First-principles data

* Bi₂Sn₂La₅ (Cmce): DFT (r2SCAN) density 7.23 g/cm³, energy above competing phases 2 meV/atom, cohesive energy 4.48 eV/atom, states at Fermi level 0.70 per eV per atom
* Ti2Si2O7 (C2/m): r2SCAN+U+rVV10 volume 11 Å³ per atom
* V6CoNi (Pm-3): the RPA on the bulk modulus (on r2SCAN's orbitals) bulk modulus by the RPA 194 GPa
* BeZnO₂ (I4̄2d): Boltzmann equation in r2SCAN share of the lattice thermal conductivity that is tunnelling between modes at 300 K by the Boltzmann equation in r2SCAN 1.14 %, ratio of the best direction's lattice thermal conductivity to the worst's at 300 K by the Boltzmann equation in r2SCAN 1.20, lattice thermal conductivity in its worst direction at 300 K by the Boltzmann equation in r2SCAN 23.46 W/(m K), mean width of the phonons, as a share of their frequency, at 300 K by the Boltzmann equation in r2SCAN 0.89 %, mean lattice thermal conductivity in r2SCAN at 300 K 26.6 W/(m K)